DFT results

HgZn3S4 in P3m1 (+1% biaxial strain in the (0001) plane) was studied in r2SCAN meta-GGA, where its out-of-plane strain normal to (0001) equals -0.669 %.
Cu2MoCl6 in R-3 (+1.5% biaxial strain in the (0001) plane) was studied in r2SCAN+D3(BJ), where its out-of-plane strain normal to (0001) equals -0.554 %.
Sr3Mg2Ag2Bi4 in P-3m1 (+1.2% biaxial strain in the (0001) plane) was studied in r2SCAN meta-GGA, where its out-of-plane strain normal to (0001) equals -0.788 %.
Within HSE06 hybrid DFT, CsCaSbCl6 in P312, #149 (biaxial ε∥ = +0.5%, (0001) plane) is found to have an out-of-plane strain normal to (0001) of -0.689 %.